Q: What does a learned potential, on a structure that it relaxed and DFT didn't give for GeNbTe6 (Pm) (partner: Al(111))?
A: The MLIP work of adhesion W_ad with Al(111) (MLIP-relaxed structure, no DFT relaxation) is 1.52 J/m².